## MgAg3ZnGa (P21/m), (100) surface, 22.2 Å film
r2SCAN-L results
work function φ: 4.10 eV

## TiPt(110) (P4/mmm), 13.8 Å film
MEAM (force field) results
γ<sub>surf</sub>: 2.87 J/m²

## LaFAt<sub>2</sub> (R3m)
r2SCAN+D3(BJ) results
E<sub>f</sub>: -2.74 eV atom⁻¹

## Y<sub>2</sub>Cu<sub>2</sub>Ga (C2/c)
r2SCAN+rVV10 results
density of states within about 0.2 eV of the Fermi energy: 0.558 states/eV per atom